First-principles data

Crystal  Case  Method  Remark  Calculated post-step slab gap (thin slab, incl. surface states, free of gaseous products) [eV]  E_HOMO of the reacted slab (E_vac = 0, any gas product removed) [eV]  Bottom of the slab's unoccupied states relative to vacuum at the end of the step, with any evolved gas removed [eV]
(111) surface of germanium with every outermost atom terminated by a single hydrogen atom  etch step (*Ge)SiF3 + HF(g) + H2O(g) → *GeH + H2O(g) + SiF4(g) (HF breaking the last Si-Ge back bond, with H2O as the proton's relay), 1.25 nm² cell  HSE06-D3(BJ)//r²SCAN+rVV10  its k-points omit Γ, so the gap may be too wide; other bonds change too  1.82  -4.87  -3.05